{"compound": "Ag2CdSiTe3S(001) surface", "space_group": "Cm", "method": "r²SCAN", "remark": "may be polar", "surface energy [J/m2]": 0.62}
{"compound": "orthorhombic Ni3Sb(001) surface", "system": "treated as non-magnetic", "method": "r²SCAN", "surface energy [J/m2]": 1.14}
{"compound": "Sc6Ni2Pd(130) surface", "space_group": "Immm", "system": "treated as non-magnetic", "method": "r²SCAN", "surface energy [J/m2]": 1.42}
{"compound": "Mg2Zn3SeS4", "space_group": "Cm", "system": "(11-4) surface", "method": "r²SCAN+rVV10", "surface energy [J/m2]": 0.68}
{"compound": "PdSnSe2(121) surface", "space_group": "Pmn21", "method": "r²SCAN+rVV10", "surface energy [J/m2]": 0.71}
{"compound": "Zn3Al2S6", "space_group": "R3", "system": "(10-10) surface", "method": "r²SCAN+rVV10", "surface energy [J/m2]": 0.78}
{"compound": "Ag2ZnSiTe4(100) surface", "space_group": "I-4", "method": "r²SCAN+rVV10", "remark": "perhaps lowered by a distortion", "surface energy [J/m2]": 0.47}
{"compound": "BiGaTeO6(2-1-12) surface", "space_group": "P312", "method": "GGA-PBEsol", "surface energy [J/m2]": 0.92}
{"compound": "Ta3MnFe8(0001) surface", "space_group": "R3m", "method": "r²SCAN", "surface energy [J/m2]": 2.64}
{"compound": "Cs4P2Se9(20-1) surface", "space_group": "C2/c", "method": "r²SCAN+rVV10", "surface energy [J/m2]": 0.29}
{"compound": "LaAsTe(112) surface", "space_group": "Pnma", "method": "r²SCAN+rVV10", "surface energy [J/m2]": 0.85}
{"compound": "BaTeS3(111) surface", "space_group": "Pnma", "method": "r²SCAN+rVV10", "surface energy [J/m2]": 0.41}
{"compound": "ordered Mg0.2Zn0.8Se(11-21) surface", "space_group": "P3m1", "method": "r²SCAN+rVV10", "surface energy [J/m2]": 0.58}
{"compound": "Sc3CuGe3", "space_group": "C2/m", "system": "(001) surface", "method": "r²SCAN", "surface energy [J/m2]": 1.23}
{"compound": "InTa3O9(102) surface", "space_group": "P21/m", "method": "r²SCAN+rVV10", "surface energy [J/m2]": 1.17}
{"compound": "SrFe4Sb12", "space_group": "Im-3", "system": "(111) surface", "method": "r²SCAN", "surface energy [J/m2]": 0.87}